Computed values

| compound | space group | theory | result | observed |
|---|---|---|---|---|
| orthorhombic La2WO6 | Ccce | r2SCAN | electronic permittivity 4.06; lowest optical vibration at Γ 50 cm⁻¹; highest vibration at Γ, with the longitudinal shift 918 cm⁻¹; mean frequency of the polar vibrations 136 cm⁻¹ | - |
| rhombohedral NaTaO3 | R-3 | r2SCAN | electronic permittivity 3.50; lowest optical vibration at Γ 117 cm⁻¹; highest vibration at Γ, with the longitudinal shift 807 cm⁻¹; lowest polar vibration 169 cm⁻¹; static birefringence 1.36 | - |
| monoclinic CsGaSe3 | P21/c | r2SCAN | electronic permittivity 4.64 | - |
| Co3ScO6 | C2/m | r2SCAN | electronic permittivity 6.56; lowest optical vibration 201 cm⁻¹; highest vibration at Γ, with the longitudinal shift 699 cm⁻¹; largest principal refractive index 2.71; largest principal Born charge of Sc 6.87 e | - |
| monoclinic LiCl3·2H2O | P2/m | r2SCAN | electronic permittivity 2.95 | - |
| BiGaO3 | Pm | r2SCAN | electronic permittivity 5.09; lowest optical vibration at Γ 59 cm⁻¹; highest vibration at Γ, with the longitudinal shift 696 cm⁻¹; mean frequency of the polar vibrations 66 cm⁻¹ | - |
| rhombohedral MoO3 | R3c | r2SCAN | electronic permittivity 5.23; lowest optical vibration at Γ 72 cm⁻¹; highest vibration at Γ, with the longitudinal shift 1021 cm⁻¹; mean frequency of the polar vibrations 108 cm⁻¹ | MoO3 (Pnma): electronic permittivity = 5.31 |
| hexagonal La2O3 | - | r2SCAN | electronic permittivity 4.45; lowest optical vibration 102 cm⁻¹; top vibration frequency 558 cm⁻¹ | electronic permittivity = 4 (refractive index squared) |
| InOOH-type ScO(OH) | - | r2SCAN | electronic permittivity 3.82; lowest optical vibration at Γ 164 cm⁻¹; highest vibration at Γ, with the longitudinal shift 3214 cm⁻¹; mean frequency of the polar vibrations 323 cm⁻¹ | - |
| ThO(CO3) | Amm2 | r2SCAN | electronic permittivity 3.86 | - |
| cubic K3TlF6 | Pn-3 | r2SCAN | electronic permittivity 2.06; lowest optical vibration at Γ -72 cm⁻¹; highest vibration at Γ, with the longitudinal shift 465 cm⁻¹ | - |
| zircon-type ErVO4 | - | r2SCAN | electronic permittivity 4.01; lowest optical vibration 95 cm⁻¹; highest vibration at Γ, with the longitudinal shift 974 cm⁻¹; width of negative permittivity between 770 and 1250 cm⁻¹ 117 cm⁻¹ | - |
| rhombohedral Li4SeBr2 | R3m | r2SCAN | electronic permittivity 3.17 | - |
| cristobalite-type PON | I212121 | HSE06 | electronic permittivity 2.93; lowest optical vibration at Γ 220 cm⁻¹; highest vibration at Γ, with the longitudinal shift 1498 cm⁻¹ | - |
| tetragonal KGaSe2 | I4/mcm | r2SCAN | electronic permittivity 5.19 | - |
| monoclinic Na2TeO4 | P2/c | r2SCAN | electronic permittivity 2.65; lowest optical vibration at Γ 71 cm⁻¹; highest vibration at Γ, with the longitudinal shift 767 cm⁻¹; lowest polar vibration 71 cm⁻¹; static birefringence 0.92 | - |
| monoclinic AcGaO3 | Cm | r2SCAN | electronic permittivity 3.93 | - |
| rhombohedral NaScS2 | R-3m | r2SCAN | electronic permittivity 5.50 | - |
| NbWO5(ClO2) | P-1 | r2SCAN | electronic permittivity 4.55 | - |
| 3R-Lu2CCl2 | - | r2SCAN | electronic permittivity 6.36 | - |
| monoclinic Bi2Hg3Se2Cl8 | C2/m | r2SCAN | electronic permittivity 4.74; lowest optical vibration at Γ 25 cm⁻¹; highest vibration at Γ, with the longitudinal shift 277 cm⁻¹; mean frequency of the polar vibrations 54 cm⁻¹ | - |
| ScNiAs | F-43m | PBEsol | electronic permittivity 17.37; lowest optical vibration at Γ 216 cm⁻¹; highest vibration at Γ, with the longitudinal shift 291 cm⁻¹; mean Born charge of Ni -2.55 e; largest principal refractive index 4.17 | - |
| Na7(HPO4)2(PO4) | Pmn21 | r2SCAN | electronic permittivity 2.13; lowest optical vibration at Γ 27 cm⁻¹; highest vibration at Γ, with the longitudinal shift 3283 cm⁻¹; mean frequency of the polar vibrations 118 cm⁻¹ | - |
| monoclinic K3F7 | C2/m | r2SCAN | electronic permittivity 2.58 | - |